Q: What does r²SCAN on PBEsol geometries give for La randomly substituted for Al in Al₂La (space group #227) (c = 5.9/100 per lattice site, or 9% relative to Al sites only) (remark: from only two cells)?
A: The density of states at the Fermi level is 0.58 states/(eV atom).

Task: estimate the r²SCAN+rVV10 result for a surface Ge atom (bonded to 3 Si, and to Si of the adsorbate; 0.4 Å below the adsorbate-free surface's top heavy atom) beside reacted SiH2Cl2 (split into ClH2Si (on Ge) and Cl (on Si)) on (100)-oriented Si₀.₅Ge₀.₅ with a bare surface (tilted dimers, p(2×2) superstructure) (surface coverage 0.82 nm⁻²) (remark: one random arrangement of the alloy; other products may be lower).
Answer: shortest Ge–Si bond length 2.41 Å, max. Ge-Si bond distance 2.45 Å and bond length between surface Ge and adsorbate Si 2.37 Å

Q: What does HSE06 hybrid DFT give for La-site Ni (Ni_La) in hexagonal La₂O₃ (charge 0, spin 3/2, about C3v symmetry, nucleus: La with 7 O at 2.36 to 2.77 Å, 3.93 Å from the atom with the most spin, mean of 6 alike) (remark: hardly checked against measurements for such a metal; the isotropic part lacks core polarization)?
A: The isotropic HFCC for lanthanum-139 is 6.01 MHz and the lanthanum-139 axial hyperfine parameter b (with A∥ = a + 2b) is 1.33 MHz.

Q: What does LAK on r²SCAN geometries give for an O atom (bonded to 1 Ga and 2 Zn; 2.64 Å from the defect) at an O vacancy with one H 2.2 Å away (charge -1; as H on metal; the missing O was bonded to 3 Ga; the metals nearest to the vacant site are Ga at 1.6 Å, Ga at 1.6 Å, Ga at 2.5 Å, Ga at 3.2 Å and Ga at 3.3 Å) in a-In–Ga–Zn–O with cation ratio In:Ga:Zn = 1:3:2 (remark: such values missed their lab check; a learned potential made the glass; metals trap two of the electrons, and in HSE06 such forms are almost never as stable as charge +1)?
A: The oxygen-17 quadrupolar coupling C_Q is 4.57 MHz.

Q: What does binary-encounter-Bethe (BEB) theory on G0W0 levels//ωB97X-D3(BJ) give for gaseous Ga(allyl)3 (name: tris(allyl)gallium) (remark: not checked against measurements)?
A: The electron collisional ionisation rate coefficient in a Maxwellian plasma with kT_e = 2 eV is 1e-15 m³/s, the electron collisional ionisation rate coefficient in a Maxwellian plasma with kT_e = 3 eV is 7.1e-15 m³/s, the electron collisional ionisation rate coefficient in a Maxwellian plasma with kT_e = 5 eV is 4.2e-14 m³/s and the electron collisional ionisation rate coefficient in a Maxwellian plasma with kT_e = 10 eV is 2e-13 m³/s.

Q: What does r²SCAN ΔSCF give for a Sn–Ag defect pair (Sn_Zn–Ag_Zn) in wurtzite ZnO (space group #186) (charge +1, atom: O with 2 Zn at 1.94 Å, 1 Sn at 2.11 Å and 1 Ag at 2.28 Å, 2.1 Å from the defect) (remark: such values missed their lab check)?
A: The O 1s core-level shift (CLS) referenced to the ideal bulk crystal is 0.20 eV, the initial-state term of ΔEB(O 1s) (defective minus perfect crystal) is 0.38 eV and the final-state term of the O 1s CLS (referenced to the defect-free bulk) is -0.18 eV.

Q: What does HSE06 on r²SCAN geometries give for a Zn atom (bonded to 5 O; 3.35 Å from the defect) at interstitial H (charge -1; as H on metal; nearest metals Ga at 1.5 Å, Ga at 2.7 Å, Ga at 2.8 Å, Ga at 3.2 Å and Zn at 3.4 Å) in amorphous Ga-Zn-O with Ga:Zn = 5:1 (remark: such values missed their lab check; a learned potential made the glass; usually not the lowest form at this charge)?
A: The nuclear quadrupole coupling constant C_Q of ⁶⁷Zn is 19.7 MHz.

Q: What does PBEsol ΔSCF on r²SCAN+rVV10 geometries give for a surface Al atom (bonded to 7 Al, and to C of the adsorbate; 0.2 Å above the adsorbate-free surface's top heavy atom) beside the adsorbed product of the step OMe* → H2C=O* + H* (earlier: OMe is adsorbed alone) on bare Al(111) (coverage 0.91 per nm²) (remark: its lab check passed, but had no case like this; the product may have lower forms)?
A: The Al 2p3/2 binding energy (referenced to the Fermi level, calibrated to one measured line) is 72.70 eV and the XPS chemical shift of Al 2p3/2 from the substrate component is 0.06 eV.

Q: What does rev-vdW-DF2 give for the band of the antisymmetric C-H stretch of CH3 bonded to N (the higher in wavenumber of 2 such; 4 modes per cell) at the reacting site after the step O-SiMe3* + SiH(NMe2)3 → O-SiH(NMe2)2* + SiMe3(NMe2) (earlier: SiMe3(NMe2) binds at O-H and loses NMe2 as HNMe2) on α-cristobalite SiO2(101) with 4.9 single silanols per nm² (1.6 nm² cell) (remark: the product may have lower forms)?
A: The ⟨d⟩ of the stretching bonds is 1.101 Å.

Task: estimate the RPBE//r²SCAN+rVV10 result for the reaction O(g) → O(surface) on InP(110) surface carrying 24.5 adsorbed oxygen atoms per nm², with no adsorbates beforehand (1.47 nm² surface cell) (remark: r2SCAN+rVV10 missed its lab check on metals; a rebuilt layer, which a real surface needn't reach).
Answer: mean reaction energy between zero coverage and this coverage -5.38 eV

Task: estimate the ωB97M-V/SMD//B3LYP-D4 result for Si–O bond cleavage by aqueous OH⁻ in the low-k organosilicate cluster model Si(CH₃)(OH)₂-OSiH₃ (no further explicit waters, etchant at 1 mol/L, associative path) (remark: this method missed its lab check; with so few waters the barrier may be far off).
Answer: Gibbs energy of activation at 25 °C taken as the largest increase from the reactants or any preceding minimum 56.3 kJ mol⁻¹ and log₁₀(k_TST/s⁻¹) per bond (25 °C, [etchant] = 1 M) 2.9

Q: What does r2SCAN meta-GGA give for RhSi (space group #198) (B20 structure, uniaxial tension along [110]) (remark: not checked against measurements)?
A: The engineering strain at the peak of the tensile stress–strain curve is 11.1 %.

Task: estimate the LAK on r²SCAN geometries result for a Zn atom (bonded to 3 O; to 4 O without the defect; 1.61 Å from the defect) at an O vacancy with one H 2.5 Å away (charge -1; as H on metal; the missing O was bonded to 1 Ga and 3 Zn; the metals nearest to the vacant site are Ga at 1.6 Å, Zn at 1.6 Å, Zn at 1.7 Å, Zn at 2.5 Å and Ga at 3.2 Å) in amorphous Ga-Zn-O with Ga:Zn = 1:5 (remark: such values missed their lab check; a learned potential made the glass; metals trap two of the electrons, and in HSE06 such forms are almost never as stable as charge +1).
Answer: nuclear quadrupole coupling constant C_Q of ⁶⁷Zn 31.4 MHz

Q: What does HSE06 on r²SCAN geometries give for an O atom (bonded to 2 In and 2 Zn at 1.91 to 2.20 Å) in amorphous In-Ga-Zn oxide (In:Ga:Zn = 2:1:2) (defect-free, quenched sample 7) (remark: such values missed their lab check; a learned potential made the glass)?
A: The oxygen-17 quadrupolar coupling C_Q is -2.22 MHz.

Task: estimate the r²SCAN+rVV10 result for wurtzite GaN doped with 16.7% Cr on the cation sites (relaxed lattice parameters and positions (zero stress), one Ga₄₀Cr₈N₄₈ SQS, no configurational averaging).
Answer: cell volume per cation 22.73 Å3, lattice constant ratio (c/a) 1.611, ⟨u⟩ 0.3793 and spin-only net moment per cell, calculation started from ferromagnetic alignment 24 Bohr magnetons

Task: estimate the r²SCAN+rVV10 result for a supported Re_5 cluster on bare ZrN(100) (no chemical reaction with the support) (remark: this method missed its lab check; the flat form isn't level).
Answer: E(heaped or upright) − E(flat-lying) -1.37 eV